[r2SCAN meta-GGA] Mo2ZrSiC4 (space group P3m1, No. 156): electronic DOS in a window of about ±0.4 eV centered on the Fermi energy = 0.353 states/eV per atom
[r2SCAN+rVV10] manganese disulphide (space group P6_3mc, No. 186): net magnetic moment μ = 1.00 μ_B/atom
[DFT (PBEsol)] PtPdCaGe2 (space group P4/nmm, No. 129): formation energy from the elements = -0.79 eV per atom
[BEEF-vdW] Zr2Nb3Fe (space group R-3m): electronic DOS in a window of about ±0.4 eV centered on the Fermi energy = 0.949 states/eV per atom
[HSE03] TiZrTe4 (space group P2/m, No. 10): electronic DOS in a window of about ±0.4 eV centered on the Fermi energy = 0.292 states/eV per atom
[DFT (PBEsol)] Nb2W2MoC5 (space group P3m1), neutral W-on-Mo antisite, 40-atom cell: electronic DOS in a window of about ±0.4 eV centered on the Fermi energy = 0.420 states/eV per atom
[DFT-LDA] Al2Cu4Ni(010) slab (space group Cm, No. 8), 3.6 Å thin film (remark: doubtful): electronic DOS in a window of about ±0.2 eV centered on the Fermi energy = 0.523 states/eV per atom
[DFT-LDA] Mn2Zn5Ga (space group Pbam), neutral Mn vacancy, 32-atom cell: electronic DOS in a window of about ±0.4 eV centered on the Fermi energy = 0.507 states/eV per atom, electron spin polarization in an energy window around E_F = -17.72 %, total spin magnetic moment of the cell = 17.3 Bohr magnetons, highest spin magnetic moment among all atomic sites = 2.905 Bohr magnetons
[HSE06 hybrid DFT] MoTa3As3P (space group Cm, No. 8): electronic DOS in a window of about ±0.2 eV centered on the Fermi energy = 0.314 states/eV per atom
[TASK] hexagonal YGaO3 (space group P63cm), Hg substituting for Ga, 1 in 6: total spin magnetic moment of the cell = 1.004 Bohr magnetons, highest spin magnetic moment among all atomic sites = 0.189 Bohr magnetons
[PET-MAD-S 1.6 (machine-learned potential)] Cu5AgNi (space group I4mm, No. 107), point defect Cu_Ag^0, 35-atom cell, chemical potentials of the pure elements: formation enthalpy = -0.25 eV
[DFT (PBEsol)] Zr2CoGa3, (10-10) film, about 9 Å thick (on the ordered crystal's own axes): unit-cell parameter a = 5.186 angstrom, b-axis length = 8.040 angstrom, mean NN distance = 2.635 angstrom, vertical distance between the top and bottom atoms = 7.761 angstrom
[HSE06 hybrid DFT] Ta3ZrC4 (space group Pmmm, No. 47), point defect Sc_Zr, sublattice concentration 1/4 (remark: doubtful: it includes the strain energy of another functional's geometry): energy of substitution = -0.08 eV
[HISS] SnAg2Au(100) slab (space group I-4m2, No. 119), 8.6 Å thin film: E_vac − E_F = 4.39 eV
[vdW-DF3-opt2] Bi2Ni2ZrMg(110) slab (space group I-42d, No. 122), 4.4 Å thin film: VBM depth below vacuum = 4.19 eV
[HSE06 hybrid DFT] Ga2Al2N3P (space group R3m) (remark: doubtful: it includes the strain energy of another functional's geometry): formation energy from the elements = -0.70 eV per atom